DFT results

[r2SCAN ΔSCF] amorphous In-Ga-Zn oxide (In:Ga:Zn = 1:4:1), O atom (neighbours Ga at 1.82 Å (which has 4 O), In at 2.11 Å (5 O), In at 2.35 Å (5 O); 2.78 Å from the defect) at interstitial H (charge -1; as H on metal; nearest metals Ga at 1.6 Å, Ga at 2.1 Å, In at 3.1 Å, Ga at 3.3 Å and Ga at 3.4 Å) (remark: not checked against measurements; a learned potential made the glass; usually not the lowest form at this charge; includes a lasting rearrangement of the glass; without the cell's charged background, about 0.2 eV higher per unit of positive charge): O 1s core-level binding energy shift relative to the O average in the defect-free film = -0.53 eV
[harmonic transition-state theory on optB88-vdW//rev-vdW-DF2] dissociation of adsorbed Si₂H₆ into 2 SiH₃* on Ni/Si-terminated NiSi(111) precovered with 1.7 CH₂CHCH₂ nm⁻², lateral cell area: 1.16 nm² (remark: the same calculation in rev-vdW-DF2 missed its lab check on clean surfaces' barriers; an adsorbed state may be short-lived; it may split as it lands; the saddle has no imaginary mode on a rigid slab; the surface itself rearranges; an earlier saddle may be higher): log10(kf/s⁻¹) at 200 °C = 8.2, log10(kf/s⁻¹) at 300 °C = 8.6, log10(kf/s⁻¹) at 400 °C = 8.9
[r²SCAN] zinc-blende CdTe, cadmium–tellurium divacancy (v_Cd–v_Te), charge +2, atom: Te with 1 Te at 2.81 Å and 2 Cd at 2.86 to 2.91 Å, 2.2 Å from the defect: QTAIM atomic charge of Te in the ground state = -0.29 e, defect-induced change in the Bader charge on tellurium = 0.31 e
[RPBE on rescaled r2SCAN geometries] Ti (P6₃/mmc, No. 194), free-standing (0001) nanofilm (thickness 0.93 nm), 4 atomic layers thick, [112̄0] transport direction, T = 300 K (remark: not checked against measurements; the relaxation wasn't fully converged; functionals differ widely on its moments): ballistic conductance per unit width at E − EF = -0.2 eV = 6.66 G₀/nm, ballistic conductance per unit width at E − EF = -0.1 eV = 6.84 G₀/nm, ballistic conductance per unit width at E − EF = +0.1 eV = 11.4 G₀/nm, ballistic conductance per unit width at E − EF = +0.2 eV = 11.9 G₀/nm